SevenNet-l3i5 (machine-learned potential) predicts that triclinic CuCdHgAs₂O₈ (space group P1) has a bulk modulus of 50 GPa.

DFT (PBEsol) gives Cu2CoBr4 (space group I-42m) a bulk modulus of 25 GPa.

DFT (PBEsol) predicts that tetragonal Sr₃Ga₂O₆ (space group I4/mmm) has a bulk modulus of 122 GPa.

PET-OMat-S (machine-learned potential) predicts that Ta3MoO6 (space group R3) (remark: doubtful: the cell is unstable against strain in DFT) has a bulk modulus of 220 GPa.

DFT-LDA predicts that monoclinic Ge₆S₅Se (space group C2/m) has a bulk modulus of 74 GPa.

MACE-MPA-0 (machine-learned potential) predicts that trigonal Ca₃LaAl₈ (space group P3m1) has a bulk modulus of 61 GPa.

DFT (PBEsol) gives cubic Ba₃GeO₅ (space group P4̄3m) a bulk modulus of 78 GPa.

DFT (PBEsol) predicts that trigonal CsKNaSb (space group P3̄m1) has a bulk modulus of 13 GPa.

PET-MAD-S 1.6 (machine-learned potential) gives Cu2GeSe3 (space group Cmc21) a bulk modulus of 63 GPa.

DFT (PBEsol) predicts that rhombohedral Sc₂GeTe (space group R3̄m) has a bulk modulus of 74 GPa.

DFT (PBEsol) gives hexagonal Rb₅NaH₆ (space group P6̄2m) a bulk modulus of 13 GPa.

PET-OMat-S (machine-learned potential) predicts that Rb2YScS4 (space group P-3m1) has a bulk modulus of 45 GPa.

MACE-MPA-0 (machine-learned potential) gives CoPtNi2N (space group P4/mmm) (remark: not the ground state) a bulk modulus of 215 GPa.

PET-MAD-S 1.6+D3(BJ) (machine-learned potential) gives monoclinic InGa₄SbP₄ (space group Cm) a bulk modulus of 71 GPa.

MACE-MPA-0 (machine-learned potential) gives MgLa2HfO6 (space group R3) a bulk modulus of 104 GPa.

DFT (PBEsol) gives monoclinic CaAs₂ (space group P2₁/m) a bulk modulus of 50 GPa.

MACE-MPA-0+D3(BJ) (machine-learned potential) gives monoclinic SrCd₅O₆ (space group C2/m) a bulk modulus of 115 GPa.

PET-OMAD-S (machine-learned potential) predicts that tetragonal BeHg₃S₄ (space group I4̄2m) has a bulk modulus of 66 GPa.

PET-MAD-S 1.6 (machine-learned potential) predicts that monoclinic Ta₅VSn₆ (space group C2/m) has a bulk modulus of 117 GPa.

SevenNet-0 (machine-learned potential) predicts that rhombohedral Na₂SiSeO₆ (space group R3) has a bulk modulus of 91 GPa.

HISS gives tetragonal Cu₄Si (space group I4/m) a bulk modulus of 141 GPa.

HSE06 hybrid DFT gives rhombohedral Ni₃Zn₃Al (space group R3̄m) a bulk modulus of 131 GPa.

PET-OMAD-S (machine-learned potential) predicts that hexagonal WMoSi₂ (space group P6̄m2) has a bulk modulus of 208 GPa.

PET-OMat-S (machine-learned potential) gives rhombohedral In₄AlP₂As₃ (space group R3m) a bulk modulus of 54 GPa.